First-principles data

r2SCAN run on hexagonal silicon nitride (Si3N4) [#176], β-Si3N4-type structure, in tension along [0001], other stresses relaxed finished: length of the most stretched Si–N bond at 26.2% tensile strain = 1.953 Å, length of the most stretched Si–N bond at 26.9% tensile strain = 1.953 Å